Calculated properties

We ran LAK on r2SCAN geometries on an O atom (bonded to 3 Ga at 1.88 to 1.90 Å) in Ga2O3 with an amorphous structure (defect-free quenched configuration #3) (remark: such values missed their lab check; a learned potential made the glass) and found that its quadrupole coupling C_Q of ¹⁷O is 6.03 MHz.
When Ca3Rh8B6 (space group Fmmm) (r2SCAN structure, axes a < b < c) is calculated with r2SCAN + Boltzmann transport with a constant mean free path (remark: this method missed its lab check), the ordinary weak-field Hall coefficient at 295 K (negative if electron-like) (field along a) is 7.91 ×10⁻¹⁰ m³/C, the ordinary weak-field Hall coefficient at 295 K (negative if electron-like) (field along b) is 1.15 ×10⁻¹⁰ m³/C, the ordinary weak-field Hall coefficient at 295 K (negative if electron-like) (field along c) is 1.34 ×10⁻¹⁰ m³/C and the ordinary weak-field Hall coefficient at 295 K (negative if electron-like) (averaged over directions) is 3.46 ×10⁻¹⁰ m³/C.